Relaxed structures from a DFT study of the reaction N-H* + VOCl3 → N-VOCl2* + HCl (first ligand exchange) on β-Si3N4(0001) with 6.0 NH2 and 6.0 NH per nm²

They can include metastable forms and reference structures, such as a clean host or a free molecule. Learned potentials proposed many of the starting structures, and made any amorphous part.

A slab (Cl3H45N69OSi45V), relaxed in r2SCAN+rVV10 with the first 60 atoms held:
164
Lattice="13.1581 0 0 -6.5791 11.3953 0 0 0 27.5" pbc="T T F"
H 10.907 0.976 6
H 6.859 1.361 6
H 1.971 1.461 6
H 4.328 4.775 6
H 0.28 5.159 6
H 8.55 5.26 6
H -2.251 8.573 6
H 6.859 8.958 6
H 1.971 9.058 6
H 4.546 1.866 6.36
H -0.657 2.727 6.36
H 9.269 3.005 6.359
H -2.033 5.664 6.36
H 5.922 6.525 6.36
H 2.689 6.803 6.359
H 4.546 9.463 6.36
H -0.657 10.323 6.36
H -3.89 10.602 6.359
N 8.772 0 7.197
Si 10.487 0.212 7.197
Si 7.731 1.379 7.197
Si 1.52 2.207 7.197
N -0.203 2.392 7.197
N 4.609 2.426 7.197
N 8.752 2.779 7.197
N 2.193 3.798 7.197
Si 3.908 4.011 7.197
Si 1.152 5.177 7.197
Si 8.099 6.006 7.197
N -1.97 6.225 7.197
N 6.376 6.191 7.197
N 2.173 6.577 7.197
N -4.386 7.597 7.197
Si -2.672 7.809 7.197
Si 7.731 8.975 7.197
Si 1.52 9.804 7.197
N -0.203 9.989 7.197
N 4.609 10.023 7.197
N -4.406 10.375 7.197
N 4.386 0 8.649
N 10.985 1.02 8.649
N 1.97 1.372 8.649
N 6.783 1.406 8.649
Si 5.059 1.591 8.649
Si -1.152 2.42 8.649
Si 9.251 3.586 8.649
N -2.193 3.799 8.649
N 4.406 4.818 8.649
N 0.203 5.205 8.649
N 8.549 5.171 8.649
Si -1.52 5.389 8.649
Si 5.427 6.218 8.649
Si 2.672 7.384 8.649
N 4.386 7.597 8.649
N -2.173 8.617 8.649
N 1.97 8.969 8.649
N 6.782 9.003 8.649
Si 5.059 9.188 8.649
Si -1.152 10.017 8.649
Si -3.908 11.183 8.649
N 8.77 -0.001 10.124
Si 10.49 0.205 10.102
Si 7.738 1.392 10.102
Si 1.505 2.208 10.102
N -0.22 2.391 10.095
N 4.617 2.411 10.095
N 8.761 2.792 10.094
N 2.192 3.798 10.128
Si 3.912 3.996 10.1
Si 1.157 5.186 10.102
Si 8.086 6.006 10.101
N -1.961 6.212 10.095
N 6.36 6.19 10.094
N 2.178 6.591 10.093
N -4.384 7.596 10.124
Si -2.664 7.797 10.101
Si 7.741 8.985 10.101
Si 1.507 9.807 10.097
N -0.218 9.984 10.101
N 4.612 10.009 10.101
N -4.397 10.389 10.094
N 10.972 1.015 11.552
N 1.958 1.379 11.554
N 6.797 1.418 11.555
Si 5.079 1.587 11.558
Si -1.166 2.41 11.557
Si 9.247 3.601 11.557
N 4.405 4.801 11.553
N 0.214 5.22 11.556
N 8.528 5.172 11.553
Si -1.505 5.39 11.56
Si 5.416 6.2 11.554
Si 2.671 7.393 11.55
N -2.169 8.599 11.554
N 1.96 8.974 11.557
N 6.798 9.003 11.554
Si 5.081 9.181 11.555
Si -1.161 9.998 11.567
Si -3.907 11.202 11.553
N -2.193 3.802 11.651
N 4.388 7.593 11.651
N -2.185 11.392 11.656
N -0.158 2.409 12.937
N 4.566 2.456 12.936
N 8.747 2.732 12.94
N 6.417 6.205 12.938
N -2.009 6.261 12.942
N 2.181 6.517 12.937
N 4.582 10.067 12.93
N -4.41 10.331 12.93
Si 10.487 0.239 13.028
Si 7.717 1.373 13.026
Si 1.538 2.205 13.022
Si 3.894 4.022 13.018
Si 1.137 5.156 13.022
Si 8.113 5.997 13.019
Si -2.693 7.826 13.017
Si 7.739 8.961 13.011
Si 1.539 9.841 12.991
N -0.153 9.992 12.966
N 8.779 0.008 13.154
N 2.189 3.798 13.176
N 8.762 7.585 13.156
H 4.162 1.824 13.626
H 9.491 2.702 13.636
H -0.507 3.066 13.634
H -2.408 5.628 13.634
H 2.958 6.411 13.592
H 6.042 6.834 13.643
H -3.655 10.275 13.615
H -0.489 10.682 13.641
H 4.789 9.582 13.794
H 3.023 8.648 14.286
N 10.908 1.105 14.449
N 6.718 1.275 14.419
N 2.109 1.384 14.427
N 4.32 4.937 14.423
N 0.149 5.101 14.433
N 8.675 5.182 14.431
H 1.562 7.997 14.398
N -2.319 8.766 14.406
N 2.048 8.895 14.45
N 6.783 8.942 14.451
H 1.827 0.428 14.578
H 11.876 1.32 14.628
H 6.052 2.013 14.586
H 8.362 4.239 14.604
H 5.301 5.104 14.596
H -0.503 5.856 14.591
H -1.355 8.978 14.612
H 6.419 9.814 14.808
H 7.179 8.415 15.216
H 10.412 0.827 15.285
H 7.184 0.978 15.265
H 2.083 1.92 15.282
H 3.846 4.656 15.27
H 0.638 4.864 15.285
H 8.691 5.731 15.278
H -2.8 8.489 15.251
O 1.985 11.082 16.227
Cl 4.222 8.926 16.358
V 2.086 9.551 16.538
Cl 0.079 8.612 16.55
Cl 2.211 9.492 18.734

A slab (Cl3H45N69OSi45V), relaxed in r2SCAN+rVV10 with the first 60 atoms held:
164
Lattice="13.1581 0 0 -6.5791 11.3953 0 0 0 27.5" pbc="T T F"
H 10.907 0.976 6
H 6.859 1.361 6
H 1.971 1.461 6
H 4.328 4.775 6
H 0.28 5.159 6
H 8.55 5.26 6
H -2.251 8.573 6
H 6.859 8.958 6
H 1.971 9.058 6
H 4.546 1.866 6.36
H -0.657 2.727 6.36
H 9.269 3.005 6.359
H -2.033 5.664 6.36
H 5.922 6.525 6.36
H 2.689 6.803 6.359
H 4.546 9.463 6.36
H -0.657 10.323 6.36
H -3.89 10.602 6.359
N 8.772 0 7.197
Si 10.487 0.212 7.197
Si 7.731 1.379 7.197
Si 1.52 2.207 7.197
N -0.203 2.392 7.197
N 4.609 2.426 7.197
N 8.752 2.779 7.197
N 2.193 3.798 7.197
Si 3.908 4.011 7.197
Si 1.152 5.177 7.197
Si 8.099 6.006 7.197
N -1.97 6.225 7.197
N 6.376 6.191 7.197
N 2.173 6.577 7.197
N -4.386 7.597 7.197
Si -2.672 7.809 7.197
Si 7.731 8.975 7.197
Si 1.52 9.804 7.197
N -0.203 9.989 7.197
N 4.609 10.023 7.197
N -4.406 10.375 7.197
N 4.386 0 8.649
N 10.985 1.02 8.649
N 1.97 1.372 8.649
N 6.783 1.406 8.649
Si 5.059 1.591 8.649
Si -1.152 2.42 8.649
Si 9.251 3.586 8.649
N -2.193 3.799 8.649
N 4.406 4.818 8.649
N 0.203 5.205 8.649
N 8.549 5.171 8.649
Si -1.52 5.389 8.649
Si 5.427 6.218 8.649
Si 2.672 7.384 8.649
N 4.386 7.597 8.649
N -2.173 8.617 8.649
N 1.97 8.969 8.649
N 6.782 9.003 8.649
Si 5.059 9.188 8.649
Si -1.152 10.017 8.649
Si -3.908 11.183 8.649
N 8.771 0 10.125
Si 10.491 0.206 10.101
Si 7.739 1.393 10.102
Si 1.506 2.208 10.102
N -0.218 2.392 10.093
N 4.618 2.41 10.096
N 8.76 2.794 10.094
N 2.192 3.799 10.128
Si 3.914 3.995 10.101
Si 1.157 5.187 10.102
Si 8.086 6.007 10.101
N -1.961 6.213 10.094
N 6.361 6.191 10.094
N 2.177 6.592 10.093
N -4.385 7.597 10.126
Si -2.665 7.798 10.102
Si 7.738 8.986 10.104
Si 1.507 9.808 10.096
N -0.218 9.982 10.1
N 4.61 10.009 10.101
N -4.398 10.389 10.095
N 10.974 1.018 11.548
Si 2.671 7.395 11.548
N 1.96 1.378 11.553
N 6.801 1.417 11.557
Si 5.083 1.583 11.558
Si -1.165 2.412 11.553
Si 9.247 3.605 11.557
N -2.192 3.804 11.647
N 4.407 4.798 11.554
N 0.216 5.225 11.556
N 8.526 5.176 11.555
Si -1.505 5.39 11.558
Si 5.414 6.199 11.552
N 4.387 7.592 11.644
N -2.17 8.596 11.558
N 1.964 8.978 11.555
N 6.796 9.007 11.561
Si 5.077 9.181 11.556
Si -1.16 9.995 11.566
Si -3.906 11.201 11.555
N -2.184 11.389 11.655
N -0.149 2.426 12.926
N 4.574 2.452 12.934
N 8.749 2.74 12.941
N 6.415 6.208 12.937
N -2.016 6.255 12.94
N 2.185 6.52 12.939
N 4.566 10.058 12.934
N -4.41 10.334 12.937
Si 10.493 0.244 13.028
Si 7.722 1.381 13.03
Si 1.545 2.209 13.019
Si 3.904 4.016 13.021
Si 1.143 5.156 13.019
Si 8.11 6 13.022
Si -2.693 7.822 13.022
Si 7.735 8.965 13.021
Si 1.544 9.851 12.989
N -0.148 9.991 12.96
N 8.784 0.017 13.164
N 2.197 3.801 13.174
N 8.759 7.589 13.164
H 4.191 1.822 13.637
H 9.495 2.706 13.635
H -0.491 3.096 13.615
H -2.422 5.62 13.626
H 2.966 6.416 13.591
H -3.653 10.281 13.619
H 6.012 6.797 13.659
H -0.498 10.653 13.653
H 4.923 9.63 13.782
H 3.076 8.705 14.209
H 1.667 7.967 14.332
N 10.95 1.133 14.419
N 6.738 1.289 14.43
N 2.108 1.391 14.427
N 4.331 4.911 14.426
N 0.152 5.1 14.428
N 8.666 5.187 14.435
N -2.3 8.737 14.421
N 2.094 8.896 14.418
H 11.922 1.38 14.529
N 6.769 8.985 14.463
H 1.834 0.433 14.581
H 6.083 2.027 14.636
H 8.359 4.242 14.611
H 5.301 5.086 14.638
H -0.524 5.836 14.574
H -1.337 8.943 14.635
H 6.532 9.881 14.867
H 7.066 8.365 15.203
H 10.53 0.825 15.284
H 7.162 0.905 15.263
H 2.097 1.928 15.282
H 3.798 4.725 15.262
H 0.631 4.861 15.285
H 8.697 5.736 15.282
H -2.803 8.484 15.259
Cl 3.846 7.74 16.339
Cl 0.108 9.771 16.371
O 3.014 10.726 16.359
V 2.283 9.354 16.512
Cl 2.156 9.029 18.684

A slab (Cl3H45N69OSi45V), relaxed in r2SCAN+rVV10 with the first 60 atoms held:
164
Lattice="13.1581 0 0 -6.5791 11.3953 0 0 0 27.5" pbc="T T F"
H 10.907 0.976 6
H 6.859 1.361 6
H 1.971 1.461 6
H 4.328 4.775 6
H 0.28 5.159 6
H 8.55 5.26 6
H -2.251 8.573 6
H 6.859 8.958 6
H 1.971 9.058 6
H 4.546 1.866 6.36
H -0.657 2.727 6.36
H 9.269 3.005 6.359
H -2.033 5.664 6.36
H 5.922 6.525 6.36
H 2.689 6.803 6.359
H 4.546 9.463 6.36
H -0.657 10.323 6.36
H -3.89 10.602 6.359
N 8.772 0 7.197
Si 10.487 0.212 7.197
Si 7.731 1.379 7.197
Si 1.52 2.207 7.197
N -0.203 2.392 7.197
N 4.609 2.426 7.197
N 8.752 2.779 7.197
N 2.193 3.798 7.197
Si 3.908 4.011 7.197
Si 1.152 5.177 7.197
Si 8.099 6.006 7.197
N -1.97 6.225 7.197
N 6.376 6.191 7.197
N 2.173 6.577 7.197
N -4.386 7.597 7.197
Si -2.672 7.809 7.197
Si 7.731 8.975 7.197
Si 1.52 9.804 7.197
N -0.203 9.989 7.197
N 4.609 10.023 7.197
N -4.406 10.375 7.197
N 4.386 0 8.649
N 10.985 1.02 8.649
N 1.97 1.372 8.649
N 6.783 1.406 8.649
Si 5.059 1.591 8.649
Si -1.152 2.42 8.649
Si 9.251 3.586 8.649
N -2.193 3.799 8.649
N 4.406 4.818 8.649
N 0.203 5.205 8.649
N 8.549 5.171 8.649
Si -1.52 5.389 8.649
Si 5.427 6.218 8.649
Si 2.672 7.384 8.649
N 4.386 7.597 8.649
N -2.173 8.617 8.649
N 1.97 8.969 8.649
N 6.782 9.003 8.649
Si 5.059 9.188 8.649
Si -1.152 10.017 8.649
Si -3.908 11.183 8.649
Si 10.49 0.199 10.101
Si 7.738 1.389 10.101
Si 1.511 2.208 10.101
N -0.217 2.398 10.1
N 4.617 2.413 10.094
N 8.759 2.793 10.095
N 2.193 3.8 10.122
Si 3.916 3.998 10.102
Si 1.16 5.187 10.097
Si 8.084 6.009 10.101
N -1.959 6.213 10.094
N 6.359 6.191 10.096
N 2.177 6.592 10.101
N -4.385 7.598 10.127
Si -2.665 7.8 10.102
Si 7.739 8.987 10.102
Si 1.505 9.804 10.1
N -0.219 9.988 10.095
N 4.617 10.009 10.094
N -4.398 10.389 10.094
N 2.191 11.394 10.124
N 1.969 1.384 11.55
N 10.979 1.007 11.554
N 6.795 1.425 11.553
Si 5.075 1.587 11.557
Si -1.169 2.406 11.555
Si 9.241 3.606 11.554
N 4.409 4.799 11.556
N 0.214 5.211 11.559
N 8.534 5.18 11.554
Si -1.511 5.387 11.552
Si 5.414 6.203 11.559
Si 2.661 7.402 11.566
N -2.165 8.599 11.556
N 1.952 8.974 11.554
N 6.794 9.008 11.553
Si 5.076 9.178 11.553
Si -1.16 10.004 11.559
Si -3.91 11.199 11.555
N -2.19 11.393 11.65
N 10.961 3.8 11.651
N 4.38 7.591 11.655
N -0.153 2.399 12.93
N 4.574 2.452 12.942
N 8.744 2.737 12.939
N -2.019 6.249 12.941
N 6.421 6.209 12.939
N -0.153 10.008 12.941
N 4.573 10.049 12.929
N -4.413 10.324 12.932
Si 10.472 0.213 13.011
Si 7.717 1.371 13.019
Si 1.542 2.191 13.026
Si 3.91 4.023 13.026
Si 1.178 5.141 12.992
Si 8.115 6.01 13.02
N 2.154 6.531 12.965
Si -2.682 7.831 13.022
Si 7.72 8.959 13.02
Si 1.544 9.817 13.015
N 8.768 0.016 13.155
N 2.198 3.785 13.15
N -4.384 7.598 13.176
H 4.175 1.822 13.636
H 9.48 2.743 13.641
H -2.497 5.63 13.598
H 2.918 6.48 13.642
H 6.075 6.872 13.632
H 4.148 9.423 13.614
H -3.671 10.303 13.63
H -0.499 10.676 13.629
H -0.675 2.474 13.794
H -0.607 4.491 14.3
N 6.731 1.289 14.43
N 2.079 1.379 14.438
N 4.313 4.934 14.426
N 8.696 5.187 14.424
H -0.378 6.07 14.447
N -2.241 8.72 14.43
N 6.724 8.878 14.426
N 2.167 9.023 14.404
N 10.931 1.051 14.451
N 0.125 5.18 14.466
H 1.769 0.435 14.608
H 6.072 2.032 14.608
H 8.36 4.252 14.6
H 5.283 5.14 14.606
H 1.882 8.078 14.604
H -1.266 8.924 14.592
H 6.037 9.601 14.572
H 11.871 0.95 14.806
H 10.279 0.97 15.218
H 7.195 0.991 15.276
H 2.096 1.939 15.279
H 3.818 4.665 15.267
H 8.698 5.739 15.27
H -2.707 8.441 15.282
H 7.202 8.639 15.283
H 2.172 9.575 15.25
O 1.975 3.913 16.215
Cl -1.086 3.371 16.354
V 0.682 4.735 16.537
Cl 1.186 6.888 16.564
Cl 0.549 4.654 18.732

A slab (Cl3H45N69OSi45V), relaxed in r2SCAN+rVV10 with the first 60 atoms held:
164
Lattice="13.1581 0 0 -6.5791 11.3953 0 0 0 27.5" pbc="T T F"
H 10.907 0.976 6
H 6.859 1.361 6
H 1.971 1.461 6
H 4.328 4.775 6
H 0.28 5.159 6
H 8.55 5.26 6
H -2.251 8.573 6
H 6.859 8.958 6
H 1.971 9.058 6
H 4.546 1.866 6.36
H -0.657 2.727 6.36
H 9.268 3.005 6.359
H -2.033 5.664 6.36
H 5.922 6.525 6.36
H 2.69 6.803 6.359
H 4.546 9.463 6.36
H -0.657 10.323 6.36
H -3.89 10.602 6.359
N 8.772 0 7.197
Si 10.487 0.212 7.197
Si 7.731 1.378 7.197
Si 1.52 2.207 7.197
N -0.203 2.392 7.197
N 4.609 2.426 7.197
N 8.752 2.779 7.197
N 2.193 3.798 7.197
Si 3.908 4.011 7.197
Si 1.152 5.177 7.197
Si 8.099 6.006 7.197
N -1.97 6.225 7.197
N 6.376 6.19 7.197
N 2.173 6.577 7.197
N -4.386 7.597 7.197
Si -2.672 7.809 7.197
Si 7.731 8.975 7.197
Si 1.52 9.804 7.197
N -0.203 9.989 7.197
N 4.609 10.023 7.197
N -4.406 10.375 7.197
N 4.386 0 8.649
N 10.985 1.02 8.649
N 1.97 1.372 8.649
N 6.782 1.406 8.649
Si 5.059 1.591 8.649
Si -1.152 2.42 8.649
Si 9.251 3.586 8.649
N -2.193 3.798 8.649
N 4.406 4.818 8.649
N 0.203 5.205 8.649
N 8.549 5.171 8.649
Si -1.52 5.39 8.649
Si 5.427 6.218 8.649
Si 2.672 7.384 8.649
N 4.386 7.597 8.649
N -2.173 8.617 8.649
N 1.97 8.969 8.649
N 6.782 9.003 8.649
Si 5.059 9.188 8.649
Si -1.152 10.017 8.649
Si -3.908 11.183 8.649
N 8.775 -0.001 10.128
Si 10.492 0.2 10.098
Si 7.735 1.384 10.102
Si 1.509 2.208 10.101
N -0.218 2.39 10.094
N 4.618 2.413 10.094
N 8.763 2.787 10.101
N 2.194 3.798 10.127
Si 3.915 3.999 10.102
Si 1.162 5.189 10.1
Si 8.086 6.009 10.102
N -1.963 6.212 10.094
N 6.36 6.192 10.095
N 2.182 6.592 10.096
N -4.387 7.599 10.127
Si -2.666 7.799 10.102
Si 7.737 8.988 10.102
Si 1.504 9.804 10.102
N -0.219 9.989 10.094
N 4.622 10.013 10.102
N -4.4 10.388 10.094
N 10.986 1.008 11.56
N 1.952 1.373 11.552
N 6.792 1.393 11.55
Si 5.074 1.583 11.555
Si -1.158 2.415 11.551
Si 9.244 3.606 11.556
N 4.409 4.807 11.553
N 0.217 5.211 11.552
N 8.542 5.183 11.556
Si -1.5 5.389 11.554
Si 5.413 6.211 11.555
Si 2.666 7.406 11.558
N -2.165 8.598 11.554
N 1.953 8.978 11.555
N 6.796 9.015 11.558
Si 5.081 9.191 11.57
Si -1.164 10.006 11.557
Si -3.916 11.194 11.559
N -2.198 11.393 11.649
N -2.191 3.8 11.655
N 4.386 7.606 11.657
N -0.149 2.429 12.94
N 4.568 2.458 12.932
N 8.722 2.728 12.927
N 6.419 6.207 12.935
N -2.005 6.254 12.938
N 2.17 6.523 12.932
N -0.162 10.011 12.937
N -4.418 10.322 12.942
Si 10.444 0.211 12.997
Si 7.701 1.359 13.028
Si 1.556 2.208 13.016
Si 3.903 4.03 13.019
Si 1.149 5.161 13.014
Si 8.111 6.016 13.015
Si -2.673 7.828 13.021
Si 7.724 8.95 13.024
Si 1.528 9.791 13.03
N 4.582 10.066 12.969
N 8.762 -0.001 13.177
N 2.197 3.8 13.17
N -4.374 7.594 13.163
H 4.158 1.828 13.623
H -0.438 3.17 13.583
H -2.365 5.615 13.641
H 2.916 6.494 13.626
H 6.086 6.887 13.621
H 4.162 9.427 13.647
H -3.67 10.296 13.634
H -0.507 10.669 13.635
H 9.023 3.157 13.793
H 12.038 1.269 14.278
H 10.644 2.074 14.33
N 11.032 1.137 14.437
N 6.716 1.288 14.433
N 2.127 1.382 14.416
N 4.326 4.931 14.428
N 0.145 5.071 14.42
N -2.246 8.721 14.431
N 6.725 8.815 14.42
N 2.093 8.953 14.41
N 8.616 5.189 14.453
H 1.787 0.444 14.571
H 6.037 2.021 14.574
H 5.296 5.16 14.582
H -0.49 5.839 14.589
H 1.781 8.008 14.568
H -1.274 8.926 14.605
H 6.096 9.572 14.638
H 8.03 4.446 14.809
H 8.863 5.8 15.219
H 7.22 1.082 15.286
H 2.054 1.921 15.269
H 3.874 4.634 15.281
H 0.636 4.817 15.267
H -2.734 8.473 15.279
H 7.22 8.534 15.256
H 2.189 9.483 15.264
Cl 12.825 0.04 16.425
Cl 9.385 2.514 16.377
O 3.217 10.834 16.363
V 10.703 0.698 16.534
Cl 10.832 0.968 18.714

A slab (Cl2H44N69OSi45V), relaxed in r2SCAN+rVV10 with the first 60 atoms held:
162
Lattice="13.1581 0 0 -6.5791 11.3953 0 0 0 27.5" pbc="T T F"
H 10.907 0.976 6
H 6.859 1.361 6
H 1.971 1.461 6
H 4.328 4.775 6
H 0.28 5.159 6
H 8.55 5.26 6
H -2.251 8.573 6
H 6.859 8.958 6
H 1.971 9.058 6
H 4.546 1.866 6.36
H -0.657 2.727 6.36
H 9.269 3.005 6.359
H -2.033 5.664 6.36
H 5.922 6.525 6.36
H 2.689 6.803 6.359
H 4.546 9.463 6.36
H -0.657 10.323 6.36
H -3.89 10.602 6.359
N 8.772 0 7.197
Si 10.487 0.212 7.197
Si 7.731 1.379 7.197
Si 1.52 2.207 7.197
N -0.203 2.392 7.197
N 4.609 2.426 7.197
N 8.752 2.779 7.197
N 2.193 3.798 7.197
Si 3.908 4.011 7.197
Si 1.152 5.177 7.197
Si 8.099 6.006 7.197
N -1.97 6.225 7.197
N 6.376 6.191 7.197
N 2.173 6.577 7.197
N -4.386 7.597 7.197
Si -2.672 7.809 7.197
Si 7.731 8.975 7.197
Si 1.52 9.804 7.197
N -0.203 9.989 7.197
N 4.609 10.023 7.197
N -4.406 10.375 7.197
N 4.386 0 8.649
N 10.985 1.02 8.649
N 1.97 1.372 8.649
N 6.783 1.406 8.649
Si 5.059 1.591 8.649
Si -1.152 2.42 8.649
Si 9.251 3.586 8.649
N -2.193 3.799 8.649
N 4.406 4.818 8.649
N 0.203 5.205 8.649
N 8.549 5.171 8.649
Si -1.52 5.389 8.649
Si 5.427 6.218 8.649
Si 2.672 7.384 8.649
N 4.386 7.597 8.649
N -2.173 8.617 8.649
N 1.97 8.969 8.649
N 6.782 9.003 8.649
Si 5.059 9.188 8.649
Si -1.152 10.017 8.649
Si -3.908 11.183 8.649
N 8.773 -0.001 10.128
Si 10.492 0.197 10.092
Si 7.737 1.389 10.104
Si 1.508 2.207 10.103
N -0.218 2.396 10.095
N 4.617 2.411 10.096
N 8.762 2.791 10.097
N 2.193 3.797 10.129
Si 3.914 3.997 10.103
Si 1.16 5.188 10.101
Si 8.084 6.008 10.102
N -1.961 6.213 10.093
N 6.359 6.188 10.095
N 2.179 6.59 10.095
N -4.387 7.597 10.128
Si -2.667 7.799 10.102
Si 7.739 8.987 10.103
Si 1.504 9.803 10.104
N -0.22 9.99 10.096
N 4.618 10.009 10.094
N -4.399 10.39 10.095
N 10.998 1.003 11.546
Si -1.167 2.42 11.546
N 4.384 0.001 11.65
N 1.939 1.373 11.561
N 6.797 1.419 11.56
Si 5.077 1.587 11.561
Si 9.243 3.608 11.555
N -2.195 3.805 11.647
N 4.406 4.797 11.558
N 0.216 5.214 11.556
N 8.53 5.179 11.557
Si -1.503 5.394 11.555
Si 5.413 6.2 11.557
Si 2.664 7.401 11.558
N 4.384 7.592 11.645
N -2.171 8.6 11.556
N 1.95 8.973 11.557
N 6.796 9.014 11.556
Si 5.079 9.173 11.551
Si -1.165 10.005 11.559
Si -3.914 11.197 11.56
N 4.563 2.452 12.941
N 8.753 2.722 12.932
N 6.417 6.211 12.939
N -2.018 6.255 12.937
N 2.166 6.533 12.942
N -0.16 10.009 12.94
N 4.556 10.037 12.93
N -4.411 10.321 12.938
Si 10.45 0.194 12.97
Si 7.719 1.362 13.03
Si 1.538 2.206 13.027
N -0.177 2.439 12.959
Si 3.894 4.023 13.025
Si 1.146 5.169 13.021
Si 8.111 6.009 13.024
Si -2.685 7.828 13.023
Si 7.718 8.958 13.027
Si 1.532 9.794 13.029
N 2.185 3.797 13.176
N 8.77 7.596 13.179
N 2.189 11.393 13.155
H 4.176 1.82 13.64
H -0.442 3.23 13.557
H -2.427 5.619 13.62
H 2.912 6.505 13.637
H 6.072 6.88 13.627
H 4.15 9.409 13.624
H -3.664 10.29 13.631
H -0.503 10.67 13.636
H 9.402 2.844 13.702
H 11.998 1.49 14.115
N 11.093 1.023 14.382
N 2.071 1.372 14.436
N 4.322 4.927 14.43
N 0.132 5.067 14.413
N 8.667 5.185 14.434
N -2.251 8.727 14.429
N 6.72 8.885 14.43
N 2.112 9.006 14.442
N 6.754 1.282 14.45
H 1.746 0.425 14.573
H 6.095 2.022 14.635
H 5.299 5.132 14.582
H -0.546 5.798 14.572
H -1.274 8.925 14.59
H 6.08 9.646 14.608
H 8.288 4.279 14.663
H 1.794 8.074 14.656
H 7.26 1.005 15.282
H 1.998 1.902 15.293
H 3.872 4.626 15.284
H 0.585 4.786 15.27
H 8.745 5.756 15.263
H -2.716 8.446 15.281
H 7.203 8.627 15.279
H 2.166 9.594 15.264
V 10.739 1.051 16.113
O 9.376 0.274 16.277
Cl 10.529 3.135 16.72
Cl 12.367 0.033 17.148

A slab (Cl2H44N69OSi45V), relaxed in r2SCAN+rVV10 with the first 60 atoms held:
162
Lattice="13.1581 0 0 -6.5791 11.3953 0 0 0 27.5" pbc="T T F"
H 10.907 0.976 6
H 6.859 1.361 6
H 1.971 1.461 6
H 4.328 4.775 6
H 0.28 5.159 6
H 8.55 5.26 6
H -2.251 8.573 6
H 6.859 8.958 6
H 1.971 9.058 6
H 4.546 1.866 6.36
H -0.657 2.727 6.36
H 9.269 3.005 6.359
H -2.033 5.664 6.36
H 5.922 6.525 6.36
H 2.689 6.803 6.359
H 4.546 9.463 6.36
H -0.657 10.323 6.36
H -3.89 10.602 6.359
N 8.772 0 7.197
Si 10.487 0.212 7.197
Si 7.731 1.379 7.197
Si 1.52 2.207 7.197
N -0.203 2.392 7.197
N 4.609 2.426 7.197
N 8.752 2.779 7.197
N 2.193 3.798 7.197
Si 3.908 4.011 7.197
Si 1.152 5.177 7.197
Si 8.099 6.006 7.197
N -1.97 6.225 7.197
N 6.376 6.191 7.197
N 2.173 6.577 7.197
N -4.386 7.597 7.197
Si -2.672 7.809 7.197
Si 7.731 8.975 7.197
Si 1.52 9.804 7.197
N -0.203 9.989 7.197
N 4.609 10.023 7.197
N -4.406 10.375 7.197
N 4.386 0 8.649
N 10.985 1.02 8.649
N 1.97 1.372 8.649
N 6.783 1.406 8.649
Si 5.059 1.591 8.649
Si -1.152 2.42 8.649
Si 9.251 3.586 8.649
N -2.193 3.799 8.649
N 4.406 4.818 8.649
N 0.203 5.205 8.649
N 8.549 5.171 8.649
Si -1.52 5.389 8.649
Si 5.427 6.218 8.649
Si 2.672 7.384 8.649
N 4.386 7.597 8.649
N -2.173 8.617 8.649
N 1.97 8.969 8.649
N 6.782 9.003 8.649
Si 5.059 9.188 8.649
Si -1.152 10.017 8.649
Si -3.908 11.183 8.649
Si 10.493 0.202 10.105
Si 7.738 1.393 10.105
Si 1.505 2.208 10.103
N -0.22 2.392 10.095
N 4.62 2.414 10.095
N 8.761 2.792 10.095
N 2.192 3.799 10.129
Si 3.914 3.998 10.101
Si 1.157 5.186 10.102
Si 8.088 6.007 10.102
N -1.961 6.212 10.094
N 6.362 6.19 10.092
N 2.183 6.588 10.092
N -4.385 7.598 10.129
Si -2.665 7.798 10.103
Si 7.739 8.988 10.103
Si 1.504 9.806 10.095
N -0.22 9.988 10.095
N 4.615 10.009 10.098
N -4.399 10.391 10.095
N 2.192 11.394 10.135
Si 2.682 7.397 11.541
N 4.383 0.004 11.645
N 10.987 1.002 11.56
N 1.952 1.38 11.557
N 6.799 1.42 11.56
Si 5.079 1.588 11.558
Si -1.164 2.409 11.559
Si 9.246 3.602 11.558
N -2.193 3.8 11.647
N 4.409 4.803 11.554
N 0.216 5.23 11.559
N 8.532 5.175 11.556
Si -1.507 5.388 11.558
Si 5.423 6.202 11.555
N 4.394 7.596 11.645
N -2.168 8.6 11.557
N 1.948 8.966 11.551
N 6.797 9.017 11.558
Si 5.08 9.185 11.557
Si -1.173 10.008 11.553
Si -3.916 11.203 11.558
N -0.153 2.432 12.935
N 4.569 2.455 12.939
N 8.754 2.725 12.938
N 6.426 6.216 12.936
N -2.02 6.255 12.937
N 2.207 6.517 12.946
N -0.163 10.037 12.933
N 4.553 10.053 12.933
N -4.409 10.328 12.939
Si 10.481 0.237 13.034
Si 7.717 1.373 13.036
Si 1.54 2.213 13.023
Si 3.903 4.022 13.02
Si 1.14 5.156 13.023
Si 8.121 6.007 13.023
Si -2.682 7.829 13.028
Si 7.725 8.963 13.025
Si 1.523 9.839 12.982
N 8.772 0.001 13.201
N 2.198 3.805 13.174
N -4.387 7.599 13.18
H 4.168 1.824 13.631
H 9.5 2.692 13.632
H -0.499 3.094 13.629
H -2.429 5.622 13.625
H 3.019 6.356 13.552
H 6.079 6.886 13.621
H -3.657 10.29 13.627
H -0.505 10.704 13.624
H 4.335 9.437 13.709
H 1.837 7.809 13.992
N 10.919 1.145 14.427
N 6.722 1.295 14.431
N 2.104 1.39 14.429
N 4.323 4.95 14.411
N 0.15 5.122 14.431
N 8.683 5.179 14.427
N -2.248 8.733 14.428
N 1.895 8.801 14.353
N 6.729 8.892 14.434
H 11.899 1.357 14.55
H -0.524 5.868 14.527
H 1.793 0.441 14.579
H 6.06 2.031 14.617
H 8.369 4.234 14.586
H 5.295 5.16 14.582
H -1.278 8.945 14.605
H 6.134 9.676 14.66
H 10.515 0.799 15.287
H 7.136 0.925 15.275
H 2.062 1.93 15.282
H 3.831 4.726 15.264
H 0.67 5.01 15.292
H 8.676 5.721 15.28
H -2.717 8.462 15.281
H 7.196 8.556 15.265
V 2.038 8.902 16.111
O 1.989 7.41 16.604
Cl 3.952 9.82 16.656
Cl 0.33 10.039 16.863
